Calculated properties

Formula & Symmetry & System & Method & S (300 K, doping 1e+18 cm⁻³) [uV/K] & S (300 K, doping 1e+19 cm⁻³) [uV/K] & S (300 K, doping 1e+20 cm⁻³) [uV/K] & S (300 K, doping 1e+21 cm⁻³) [uV/K] \\
\hline
CsNdTa2O7 & P4/mmm & holes & r2SCAN + SOC & 684 & 486 & 289 & 107 \\